cyclo[C(CHCH3)CCCHCH] adsorbed on Si-terminated NiSi2(111) by rev-vdW-DF2 (remark: this method missed its lab check) => formation energy referenced to gas-phase CH4 and H2 7.56 eV
interstitial H near the interface of nitrided SiO2 on 4H-SiC(11-20), 1.5 Å into the 4H-SiC from interface 2, bonded to 1 N at charge +1, bonded to 2 Si at charge -1, Fermi level at the VBM of 4H-SiC, against H2 molecules by r²SCAN (remark: one site in one model; not checked against measurements) => formation energy, charge state +1 0.66 eV, formation energy, charge state 0 2.08 eV
F_i in a-In-Ga-O (In:Ga = 1:5), mean over sites, Fermi level at the conduction band minimum, against ½F2 by r²SCAN (remark: a learned potential made the glass; not checked against measurements) => formation energy of the defect in the -1 charge state -3.33 eV
CH2 adsorbed on Al-terminated RuAl(100) precovered with 7.4 CH3 per nm², 1.07 nm² cell by rev-vdW-DF2 (remark: this method missed its lab check on clean surfaces) => formation energy referenced to gas-phase CH4 and H2 1.76 eV, ΔΔE_ads vs. clean surface (positive = weaker binding) 0.68 eV
Al(CH3)Br* on γ-TiAl(110) with Al termination by optB88-vdW//rev-vdW-DF2 (remark: the same calculation in rev-vdW-DF2 missed its lab check) => ΔE_f [Al(s), HBr(g), CH4(g), H2(g) reference] -1.93 eV
HfB2 (P6/mmm), neutral missing Hf atom (V_{Hf}), rich limits set by the pure elements or spontaneous vacancies, ignoring other compounds by r²SCAN (remark: not checked against measurements; may not be converged with the cell's size) => formation energy under Hf-rich conditions 4.62 eV, formation energy under B-rich conditions 1.41 eV
SiOC(CH3)(CHC(CH3)(O)) adsorbed on Ni/Si-terminated NiSi(111) by optB88-vdW//rev-vdW-DF2 (remark: the same calculation in rev-vdW-DF2 missed its lab check; the surface itself rearranges) => energy of formation from CH4(g), H2O(g), SiH4(g) and H2(g) 2.86 eV
IrI adsorbed on Si-terminated IrSi(011) (axes b < a < c) by r2SCAN+rVV10//rev-vdW-DF2 (remark: the same calculation in rev-vdW-DF2 missed its lab check) => formation energy referenced to solid Ir and gas-phase HI and H2 -0.87 eV
intact O2 molecule in the interstitial space of amorphous In–Ga–Zn oxide (In/Ga/Zn = 5/1/3), at a site beside a void where it rests at charge 0 as a triplet O2 molecule, with O bonded to Zn at 2.47 Å, In at 2.64 Å, and O bonded to Zn at 2.40 Å, Fermi level at the conduction band minimum, against O2 gas by HSE (remark: a learned potential made the glass; not checked against measurements, and a related check on crystals missed; without dispersion; one site in one model) => formation energy of the defect in the 0 charge state 1.86 eV, formation energy of the defect in the -2 charge state 0.49 eV
F on O's site in amorphous In-Ga-Zn oxide (In:Ga:Zn = 2:2:1), at an O site originally bonded to Ga at 1.86 Å, In at 2.09 Å, In at 2.23 Å, Fermi level at the conduction band minimum, against ½F2 and ½O2 by r²SCAN (remark: a learned potential made the glass; not checked against measurements; one site in one model) => formation energy of the defect in the +1 charge state -1.27 eV
AlCl2 on Al-terminated Al3Ti(110) by optB88-vdW//rev-vdW-DF2 (remark: the same calculation in rev-vdW-DF2 missed its lab check) => formation energy referenced to solid Al and gas-phase HCl and H2 -3.62 eV
SiF2I on Si-terminated TaSi2(10-12) by RPBE//rev-vdW-DF2 (remark: the same calculation in rev-vdW-DF2 missed its lab check) => energy of formation from HF(g), SiH4(g), HI(g) and H2(g) -3.06 eV